Crystal & Symmetry & Method & Energy of formation [eV/atom] & experiment \\
\hline
Tb2Au2In & P4/mbm & r²SCAN+rVV10 & -0.9 & - \\
VNbO$_4$ & #60 & HSE06 & -2.8 & - \\
tetragonal BaO$_2$ & - & HSE06 & -1.9 & formation enthalpy -629.7 kJ/mol (298 K) \\
TiCrO$_4$ & #65 & r²SCAN+U & -2.6 & - \\